Calculated properties

Compound & Theory & Remark & Result \\
\hline
single Cu atom adsorbed at an A-type, square-microfaceted step of Os(0001) & transition-state theory on r²SCAN+rVV10 & this method missed its lab check on barriers & step-edge diffusion hop rate per path along the lower side of the step at 25 °C 27 s⁻¹; step-edge diffusion hop rate per path along the lower side of the step at 100 °C 5300 s⁻¹; step-edge diffusion hop rate per path along the lower side of the step at 250 °C 2.2e+06 s⁻¹; step-edge diffusion hop rate per path along the lower side of the step at 400 °C 6e+07 s⁻¹ \\
a single Pt adatom at a close-packed step of W(110) & transition-state theory on PBEsol with r²SCAN+rVV10's prefactor & the same calculation in r2SCAN+rVV10 missed its lab check on barriers & step-edge diffusion hop rate per path along the lower side of the step at 25 °C 14000 s⁻¹; step-edge diffusion hop rate per path along the lower side of the step at 100 °C 580000 s⁻¹; step-edge diffusion hop rate per path along the lower side of the step at 250 °C 4.2e+07 s⁻¹; step-edge diffusion hop rate per path along the lower side of the step at 400 °C 4.5e+08 s⁻¹ \\
adsorbed Ir monomer at a type-B step (triangular microfacet) on Pt(111) & transition-state theory on r²SCAN+rVV10 with PBEsol's prefactor & this method missed its lab check on barriers; functionals disagree on its spin; the slab's magnetism may be an artefact & step-edge diffusion hop rate per path along the lower side of the step at 25 °C 0.21 s⁻¹; step-edge diffusion hop rate per path along the lower side of the step at 100 °C 81 s⁻¹; step-edge diffusion hop rate per path along the lower side of the step at 250 °C 74000 s⁻¹; step-edge diffusion hop rate per path along the lower side of the step at 400 °C 3.2e+06 s⁻¹ \\
single Mn adatom at a close-packed step on vicinal Ta(110) & transition-state theory on r²SCAN+rVV10 with PBEsol's prefactor & this method missed its lab check on barriers; functionals disagree on its spin; the slab's magnetism may be an artefact & step-edge diffusion hop rate per path along the lower side of the step at 25 °C 3.7e+07 s⁻¹; step-edge diffusion hop rate per path along the lower side of the step at 100 °C 3.7e+08 s⁻¹; step-edge diffusion hop rate per path along the lower side of the step at 250 °C 5.1e+09 s⁻¹; step-edge diffusion hop rate per path along the lower side of the step at 400 °C 2.2e+10 s⁻¹ \\
adsorbed Sn monomer at a type-B step (triangular microfacet) on Pd(111) & transition-state theory on r²SCAN+rVV10 with PBEsol's prefactor & this method missed its lab check on barriers; the slab's magnetism may be an artefact & step-edge diffusion hop rate per path along the lower side of the step at 25 °C 17000 s⁻¹; step-edge diffusion hop rate per path along the lower side of the step at 100 °C 720000 s⁻¹; step-edge diffusion hop rate per path along the lower side of the step at 250 °C 5e+07 s⁻¹; step-edge diffusion hop rate per path along the lower side of the step at 400 °C 5.2e+08 s⁻¹ \\
single Mg atom adsorbed at an A-type, square-microfaceted step of Rh(111) & transition-state theory on PBEsol & the same calculation in r2SCAN+rVV10 missed its lab check on barriers & step-edge diffusion hop rate per path along the lower side of the step at 25 °C 4.8e+07 s⁻¹; step-edge diffusion hop rate per path along the lower side of the step at 100 °C 4.8e+08 s⁻¹; step-edge diffusion hop rate per path along the lower side of the step at 250 °C 6.7e+09 s⁻¹; step-edge diffusion hop rate per path along the lower side of the step at 400 °C 2.9e+10 s⁻¹ \\
a single Ru adatom at a B step (with a triangular microfacet) of Re(0001) & transition-state theory on PBEsol with r²SCAN+rVV10's prefactor & the same calculation in r2SCAN+rVV10 missed its lab check on barriers & step-edge diffusion hop rate per path along the lower side of the step at 25 °C 200 s⁻¹; step-edge diffusion hop rate per path along the lower side of the step at 100 °C 20000 s⁻¹; step-edge diffusion hop rate per path along the lower side of the step at 250 °C 3.6e+06 s⁻¹; step-edge diffusion hop rate per path along the lower side of the step at 400 °C 6.5e+07 s⁻¹ \\
a single Ni adatom at a B step (with a triangular microfacet) of Hf(0001) & transition-state theory on r²SCAN+rVV10 with PBEsol's prefactor & this method missed its lab check on barriers; the slab's magnetism may be an artefact; only a scale, as the barrier is under 3 kT & step-edge diffusion hop rate per path along the lower side of the step at 400 °C 1.1e+11 s⁻¹ \\